Within PBE0-D3(BJ), the gas-phase reaction Ir(Me-amd)(C2H4)2 → Ir(Me-amd)(C2H4) + C2H4 (Me-amd: N,N'-dimethylacetamidinato) is found to have an initial-state Ir-C bond length for the ligand that is lost of 2.095 Å, a sum of Wiberg-Mayer bond orders to the leaving ligand of 1.22, a Σq_Bader over the atoms of the leaving ligand, reactant state of -0.16 e and an electronic dissociation energy to frozen fragments of 301 kJ/mol.